Computed values

amorphous SiO2 surface with an OH density of 4.1 nm⁻², reaction [C4H7O2]* + HfCp(NMe2)3 → NMe2* + [C4H7O2]Hf(C5H5)(NMe2)2 (HfCp(NMe2)3 = (cyclopentadienyl)tris(dimethylamido)hafnium) at a full inhibitor layer of butanoic acid (bound by nPrCOOH + OH* → C4H7O2* + H2O; 3.4 per nm²), less one molecule per cell,, 1.45 nm² supercell
functional: r2SCAN+rVV10
remark: an unconfirmed saddle; one patch of a glass that a learned potential made; the slab has a lower form
transition-state Hf–O distance (reacting atoms): 3.44 Å
transition-state N–Si distance (reacting atoms): 2.59 Å
transition-state Hf–N distance (reacting atoms): 2.19 Å
transition-state O–Si distance (reacting atoms): 1.70 Å

OH-terminated wz-CoO(0001), 5.7 bridge-bonded OH per nm², a model for cobalt's native oxide, reaction [C2H3O2]* + HfCl4 → Cl* + [C2H3O2]HfCl3* at a full inhibitor layer of acetic acid (bound by AcOH + OH* → C2H3O2* + H2O; 5.7 per nm²), 1.40 nm² supercell
functional: r2SCAN+rVV10
remark: an unconfirmed saddle
transition-state Hf–O distance (reacting atoms): 3.05 Å
transition-state Cl–Co distance (reacting atoms): 3.52 Å
transition-state Hf–Cl distance (reacting atoms): 2.37 Å
transition-state O–Co distance (reacting atoms): 2.08 Å

amorphous Si3N4 with 4.3 NH2 and 4.3 NH per nm², reaction [CH3O3S]* + Hf(NMe2)4 → NMe2* + [CH3O3S]Hf(NMe2)3 (Hf(NMe2)4 = tetrakis(dimethylamido)hafnium) at a full inhibitor layer of methanesulfonic acid (bound by MeSO3H + NH2* → CH3SO3* + NH3; 3.4 per nm²), 1.16 nm² cell
functional: r2SCAN+rVV10
remark: an unconfirmed saddle; one patch of a glass that a learned potential made; the slab has a lower form
transition-state Hf–O distance (reacting atoms): 4.00 Å
transition-state N–Si distance (reacting atoms): 2.75 Å
transition-state Hf–N distance (reacting atoms): 2.22 Å
transition-state O–Si distance (reacting atoms): 1.79 Å

amorphous HfO2 surface with an OH density of 6.7 nm⁻², reaction [C2H5O]* + Hf(NMe2)4 → NMe2* + [C2H5O]Hf(NMe2)3 (Hf(NMe2)4 = tetrakis(dimethylamido)hafnium) at a full inhibitor layer of ethanol (bound by EtOH + OH* → C2H5O* + H2O; 5.9 per nm²), less one molecule per cell,, 1.19 nm² supercell
functional: r2SCAN+rVV10
remark: an unconfirmed saddle; one patch of a glass that a learned potential made
smaller reactive Hf-O separation at the transition state: 2.22 Å
TS Hf···O distance, longer reacting contact: 2.44 Å
smaller reactive N-Hf separation at the transition state: 2.10 Å
TS N···Hf distance, longer reacting contact: 3.24 Å

clean (110) facet of W, reaction Hf(OtBu)4 → Hf(OtBu)3* + OtBu* (Hf(OtBu)4 = tetrakis(tert-butoxo)hafnium) at a full inhibitor layer of butanethiol (bound by BuSH → C4H9* + S* + ½ H2; 2.7 per nm²), 1.48 nm² supercell
functional: r2SCAN+rVV10
remark: the inhibitors move aside, over an unknown barrier
transition-state Hf–O distance (reacting atoms): 2.81 Å
transition-state O–W distance (reacting atoms): 2.29 Å

clean (111) facet of Cu, reaction [C2H3O2]* + HfCl4 → Cl* + [C2H3O2]HfCl3* at a full inhibitor layer of acetic acid (bound by AcOH → C2H3O2* + ½ H2; 6.7 per nm²), 1.48 nm² supercell
functional: r2SCAN+rVV10
transition-state Hf–O distance (reacting atoms): 2.96 Å
transition-state Hf–Cl distance (reacting atoms): 2.39 Å
transition-state Cl–Cu distance (reacting atoms): 3.84 Å

clean (0001) facet of Ru, reaction Hf(OtBu)4 → Hf(OtBu)3* + OtBu* (Hf(OtBu)4 = tetrakis(tert-butoxo)hafnium) at a full inhibitor layer of (dimethylamino)trimethylsilane (bound by SiMe3(NMe2) → SiC5H14N* + ½ H2; 1.9 per nm²), less one molecule per cell,, 1.57 nm² supercell
functional: r2SCAN+rVV10
remark: an unconfirmed saddle
transition-state Hf–O distance (reacting atoms): 3.48 Å
transition-state O–Ru distance (reacting atoms): 2.06 Å